Simulation summary

At the rVV10 level, monoclinic C9H14Cl6N2O4 in P2_1 (remark: doubtful) shows a hole effective mass mh* harmonically averaged over directions of 7.632 m_e.
At the evGW0@r2SCAN level, trigonal ZnHgSSe in P3m1 (-3% biaxial strain in the (10-10) plane) shows a computed minimum direct band gap of 1.202 eV.